DFT results

According to r2SCAN with half a core hole, the mean spectrum of 8 random O atoms in non-crystalline In-Ga oxide of metal composition In:Ga = 1:2 (defect-free, quenched sample 4, 1 eV broadening, energy scale calibrated to ZnO's measured peak) (remark: not checked against measurements; a learned potential made the glass) has a peak cross-section of the O K-edge absorption (1st of 2 peaks) of 0.97 Mb and a peak cross-section of the O K-edge absorption (2nd of 2 peaks) of 0.84 Mb.

According to r2SCAN with a full core hole, an O atom (neighbours In at 2.14 Å (which has 5 O), In at 2.19 Å (6 O), In at 2.28 Å (6 O)) in amorphous In-Ga oxide (In:Ga = 3:1) (defect-free, quenched sample 6, 1 eV broadening, energy scale calibrated to ZnO's measured peak) (remark: not checked against measurements; a learned potential made the glass) has a peak cross-section of the O K-edge absorption (1st of 2 peaks) of 1.07 Mb and a peak cross-section of the O K-edge absorption (2nd of 2 peaks) of 1.06 Mb.

At the LAK with a full core hole on r2SCAN geometries level, an O atom (of a hydroxyl; neighbours Ga at 1.86 Å (which has 4 O), Zn at 1.92 Å (4 O); H at 0.982 Å; 0.98 Å from the defect) at interstitial H (charge +1; as a hydroxyl; nearest metals Ga at 2.4 Å, Zn at 2.4 Å, In at 3.1 Å, Ga at 3.3 Å and Ga at 3.3 Å) in low-density a-InGaZnO4 (ρ = 5.24 g/cm³) (1 eV broadening, energy scale calibrated to ZnO's measured peak) (remark: not checked against measurements; a learned potential made the glass) shows a peak cross-section of the O K-edge absorption (1st of 2 peaks) of 1.73 Mb and a peak cross-section of the O K-edge absorption (2nd of 2 peaks) of 0.37 Mb.

According to LAK with a full core hole on r2SCAN geometries, an O atom (neighbours Zn at 1.86 Å (which has 3 O), Ga at 1.87 Å (4 O), Ga at 1.97 Å (4 O); 2.21 Å from the defect) at an O vacancy (charge +2; the missing O was bonded to 1 Ga and 3 Zn; nearest metals Ga at 2.1 Å, Zn at 2.2 Å, Zn at 2.4 Å, Zn at 3.1 Å and Zn at 3.1 Å) in non-crystalline Ga-Zn oxide of metal composition Ga:Zn = 1:2 (1 eV broadening, energy scale calibrated to ZnO's measured peak) (remark: not checked against measurements; a learned potential made the glass) has a peak cross-section of the O K-edge absorption (1st of 3 peaks) of 1.14 Mb, a peak cross-section of the O K-edge absorption (2nd of 3 peaks) of 1.01 Mb and a peak cross-section of the O K-edge absorption (3rd of 3 peaks) of 0.46 Mb.